Within RPBE//rev-vdW-DF2, SiF$_{2}$N(CH$_{3}$)$_{2}$ on Ni-terminated delta-Ni$_{2}$Si(100) (axes b < a < c) (remark: the same calculation in rev-vdW-DF2 missed its lab check) is found to have a formation energy relative to CH$_{4}$(g), NH$_{3}$(g), SiH$_{4}$(g), HF(g) and H$_{2}$(g) of -1.20 eV.

Within r2SCAN ΔSCF on HSE06 geometries, a Si atom (bonded to 4 Si at 2.32 to 2.38 Å; 2.5 Å from the defect's centre; 1.4 Å into the Si from the interface) at an O vacancy with added H (charge -1; 1.1 Å into the Si from the interface) in a stack of model 2 of the SiO$_{2}$/Si(001) interface (remark: atoms' shifts narrowly missed their lab check; one small model of the interface; the passivant doesn't stay bonded at the defect; the frozen core made Si's shifts 12% too large in test molecules) is found to have a Si 2p binding energy shift with respect to the same atom without the defect of -1.23 eV.

Sn-doped SrTiO$_{3}$ perovskite (5 Sn replacing Ti per 8 f.u.) (SG P1, 1 SQS cell, unstressed) was studied in r2SCAN+rVV10 (remark: not checked against measurements; its symmetry isn't settled), where its average bond length at the Sr sites equals 2.717 Å, its d$_{min}$ of Sr bonds equals 2.485 Å, its effective coordination number (ECN) of strontium equals 9.8, its maximum displacement d$_{max}$ of Sr from its ideal site equals 0.14 Å, its average bond length at the Ti sites equals 1.955 Å and its d$_{min}$ of Ti bonds equals 1.884 Å.

Within ωB97M-V/SMD//B3LYP-D4, the aqueous cleavage of the Si-H bond of Si(OSiH3)(SiH3)(OH)-H (a cluster model of silicon with oxygen) by water (associative route in pure H₂O, 3 explicit waters in addition to the reactants) (remark: this method missed its lab check) is found to have a Gibbs energy change ΔG for forming the prereaction complex from the separated reactants at 25 °C of 15.5 kJ mol⁻¹, a Gibbs free energy of the first transition state (Si-O bond formation and 2 H transfers) relative to the separated reactants at 25 °C of 84.5 kJ mol⁻¹, a Gibbs free energy of the intermediate (adduct) relative to the separated reactants at 25 °C of 81.4 kJ mol⁻¹, a ΔG‡ of TS2 (Si–H scission with H transfer, 25 °C) measured from the separated reactants of 93.6 kJ mol⁻¹ and a Gibbs energy ΔG of the post-reactive complex relative to the reactants at infinite separation (25 °C) of -74.3 kJ mol⁻¹.